Computed values

When Cs3Nb2Cl15 [P321, no. 150] (temperature: 300, bands: hse06, doping: 19) is calculated with r²SCAN's bands fitted to HSE06's (with spin-orbit coupling), the HSE06+SOC band gap of the bands used (negative for band overlap) is 2.41 eV.

When Mg3NbON3 [Pm-3m] (temperature: 600, bands: hse06, doping: 21) is calculated with r²SCAN's bands fitted to HSE06's (with spin-orbit coupling), the HSE06+SOC band gap of the bands used (negative for band overlap) is 0.77 eV.

When KH (potassium hydride) [Fm-3m, no. 225] (temperature: 600, bands: hse06, doping: 20) is calculated with r²SCAN's bands fitted to HSE06's (with spin-orbit coupling), the HSE06+SOC band gap of the bands used (negative for band overlap) is 4.50 eV.

We ran r²SCAN's bands fitted to HSE06's (with spin-orbit coupling) on ZrCl3 (zirconium(III) chloride) [C2/m, no. 12] (temperature: 600, bands: hse06, doping: 20) and found that its HSE06+SOC band gap of the bands used (negative for band overlap) is 1.18 eV.

We ran r²SCAN's bands fitted to HSE06's (with spin-orbit coupling) on LuCuTe2 [Pnma, no. 62] (temperature: 600, bands: hse06, doping: 20) and found that its HSE06+SOC band gap of the bands used (negative for band overlap) is 0.85 eV.

We ran r²SCAN's bands fitted to HSE06's (with spin-orbit coupling) on Bi2IBr [C2/m] (temperature: 600, bands: hse06, doping: 20) and found that its HSE06+SOC band gap of the bands used (negative for band overlap) is 0.03 eV.

When BaCdTe2 [Pnma, no. 62] (temperature: 300, bands: hse06, doping: 19) is calculated with r²SCAN's bands fitted to HSE06's (with spin-orbit coupling), the HSE06+SOC band gap of the bands used (negative for band overlap) is 1.75 eV.

We ran r²SCAN's bands fitted to HSE06's (with spin-orbit coupling) on YTeCl [Pmmn] (temperature: 600, bands: hse06, doping: 20) and found that its HSE06+SOC band gap of the bands used (negative for band overlap) is 1.78 eV.

When 3R-zirconium(II) chloride is calculated with r²SCAN's bands fitted to HSE06's (with spin-orbit coupling), the HSE06+SOC band gap of the bands used (negative for band overlap) is 1.36 eV.

When Li2MgH4 [P4_122, no. 91] is calculated with r²SCAN's bands fitted to HSE06's (with spin-orbit coupling), the HSE06+SOC band gap of the bands used (negative for band overlap) is 4.63 eV.

We ran r²SCAN's bands fitted to HSE06's (with spin-orbit coupling) on KCuH2 [C2/c, no. 15] (temperature: 600, bands: hse06, doping: 21) and found that its HSE06+SOC band gap of the bands used (negative for band overlap) is 2.51 eV.

When Cs3NbSe2S2 [Fmm2, no. 42] is calculated with r²SCAN's bands fitted to HSE06's (with spin-orbit coupling), the HSE06+SOC band gap of the bands used (negative for band overlap) is 3.07 eV.

When ordered BiI0.5Cl0.5 [C2/m, no. 12] (temperature: 600, bands: hse06, doping: 20) is calculated with r²SCAN's bands fitted to HSE06's (with spin-orbit coupling), the HSE06+SOC band gap of the bands used (negative for band overlap) is 0.02 eV.

When Na2PdH4 [I4/mmm, no. 139] (temperature: 600, bands: hse06, doping: 21) is calculated with r²SCAN's bands fitted to HSE06's (with spin-orbit coupling), the HSE06+SOC band gap of the bands used (negative for band overlap) is 3.42 eV.

We ran r²SCAN's bands fitted to HSE06's (with spin-orbit coupling) on BeICl [C2/c] (temperature: 300, bands: hse06, doping: 19) and found that its HSE06+SOC band gap of the bands used (negative for band overlap) is 4.94 eV.